Calculated properties

Crystal, Space group, Case, Theory, Result
AlTi4N5, No. 139, -, r2SCAN, density ρ 5.16 g/cm^3; energy relative to competing phases 89 meV atom⁻¹; atomisation energy per atom 6.42 eV atom⁻¹; electronic DOS g(E_F) 0.40 per eV per atom
CaB2, P6/mmm, -, linear response in PBEsol, electron-phonon coupling constant λ 0.78
La4O4(Se2)(SeO3), No. 2, -, r2SCAN, density ρ 5.80 g/cm^3; energy relative to competing phases 46 meV atom⁻¹; atomisation energy per atom 5.84 eV atom⁻¹
Er15Ga2Si14, No. 71, -, r2SCAN+rVV10, current spin polarization P (majority minus minority) 0.00 %; √⟨v_F²⟩ 4.44 10⁵ m/s; lowest Drude plasma frequency in any crystal direction 1.76 eV; ρλ figure of merit 20.0 10⁻¹⁶ Ω m²; minimum ρλ over the transport axes 8.5 10⁻¹⁶ Ω m²; ρ × λ (worst-case axis) 73.0 10⁻¹⁶ Ω m²
LaNi2CuZn2, No. 65, -, r2SCAN, resistivity ρ at 300 K 17.8 μΩ·cm
(10-10) In2Sn surface, No. 164, -, r2SCAN+rVV10, E_vac − E_F 4.08 eV
Zr4AsP3, P-6m2, spin-orbit: if heavy, "phonons alone in r2SCAN, at 300 K", "ρ_ph(300 K) from r2SCAN with any SOC correction 29.02 μΩ·cm; r2SCAN electron mean free path at room temperature, including any spin-orbit correction 10.3 nm"
Cs2SnGeTe4, P21/c, -, r2SCAN+rVV10, elastic shear modulus 7 GPa; Young's modulus E 17 GPa